Simulation summary

HSE06 run on wurtzite AlN, (Mg_Al–Zr_Al) defect complex, charge +1, spin 1/2, about Cs symmetry, nucleus: N with 4 Al at 1.89 Å, 2.9 Å from the atom with the most spin finished: ¹⁴N Fermi contact hyperfine constant = 2.37 MHz, dipolar hyperfine coupling T of ¹⁴N (A∥ = A_iso + 2T) = 3.27 MHz, quadrupolar coupling constant CQ for nitrogen-14 = 0.39 MHz, nuclear quadrupole coupling asymmetry η = 0.25, Voronoi spin population of the atom = 0.058 electrons, spin-up minus spin-down s occupation in the atom's PAW sphere = 0.002 electrons